Computed values

[HSE06] K2NaCuGeSi3 in Pmn21: calculated lowest direct bandgap = 1.08 eV, calculated energy gap including spin-orbit interaction = 0.94 eV
[r²SCAN+U] monoclinic Mg₁₀Ni₅Sc₄O₂₁ in No. 12: calculated lowest direct bandgap = 3.74 eV
[PBE0] rhombohedral Ac₂MgHfO₆ in No. 148: calculated lowest direct bandgap = 7.08 eV, calculated energy gap including spin-orbit interaction = 7.00 eV, calculated density = 9.19 g cm⁻³
[HSE06+D3] GaSCl in R3m: calculated lowest direct bandgap = 3.96 eV, calculated energy gap including spin-orbit interaction = 3.91 eV, calculated density = 3.32 g cm⁻³, energy above the convex hull of competing phases = -21 meV/atom
[HSE06] Mg2SnGeN4 in I-4: calculated lowest direct bandgap = 2.96 eV
[HSE06] Tl2GeO3 in P212121: calculated lowest direct bandgap = 2.38 eV
[HSE06] Cd2Zn2PSe2Br in P-3m1: calculated lowest direct bandgap = 1.34 eV, calculated energy gap including spin-orbit interaction = 1.30 eV
[HSE06] Mg7Cd5O12 in P-3m1: calculated lowest direct bandgap = 1.58 eV, calculated energy gap including spin-orbit interaction = 1.57 eV
[HSE06] trigonal HoCuZn₂O₄ in No. 164 (remark: 4f levels left out): calculated lowest direct bandgap = 3.45 eV
[HSE06] cubic Pb₂Ac₂O₇ in No. 227: calculated lowest direct bandgap = 1.83 eV
[HSE06] CaCO3 in R3m: calculated lowest direct bandgap = 6.45 eV
[HSE06] tetragonal CuAlGeSiP₄ in No. 82: calculated lowest direct bandgap = 1.71 eV, calculated energy gap including spin-orbit interaction = 1.47 eV
[r²SCAN+U] orthorhombic manganese orthogermanate (Mn₂GeO₄) in No. 62: calculated lowest direct bandgap = 1.88 eV
[HSE06] GdTaO4 in P2/c: calculated lowest direct bandgap = 6.12 eV
[HSE06] Mg2Hf3Zr2O12 in P-1: calculated lowest direct bandgap = 5.99 eV
[HSE06] monoclinic CsSnGeSiP₃ in No. 12: calculated lowest direct bandgap = 1.99 eV